DFT results

Li₃PSe₄ in #31 (-2.4% biaxial strain in the (010) plane) was studied in HISS (remark: doubtful), where its orientationally averaged effective hole mass (harmonic average) equals 1.261 m0.